Computed values

At the r2SCAN + SOC level, monoclinic Sn2Hg2Sr (space group No. 12) (remark: The undoped crystal's own electrons and holes change the coefficient by 10 μV/K or more up to 10²¹ per cm³ at 300 K, up to 10²¹ at 600 K and up to 10²¹ at 900 K, and the second set's often at heavier doping and lower temperature too. Those values, of which some even have their sign reversed, hang on the overlap, and on giving electrons and holes the same relaxation time. r2SCAN can close a real gap) shows a undoped Seebeck coefficient (third, 300 K) of 0 μV/K, a undoped Seebeck coefficient (third, 600 K) of -3 μV/K and a undoped Seebeck coefficient (third, 900 K) of -3 μV/K.
At the r2SCAN + SOC level, o-SiP shows a undoped Seebeck coefficient (a, 600 K) of -886 μV/K, a undoped Seebeck coefficient (b, 600 K) of -1075 μV/K and a undoped Seebeck coefficient (c, 600 K) of 305 μV/K.
According to HSE06 + SOC, rhombohedral Cd4HgS5 (space group No. 160) has a undoped Seebeck coefficient (a, 900 K) of -557 μV/K and a undoped Seebeck coefficient (c, 900 K) of -830 μV/K.
At the HSE06 + SOC level, monoclinic TaS5 (space group No. 11) shows a undoped Seebeck coefficient (second, 300 K) of -1 μV/K, a undoped Seebeck coefficient (second, 600 K) of -2 μV/K and a undoped Seebeck coefficient (second, 900 K) of -3 μV/K.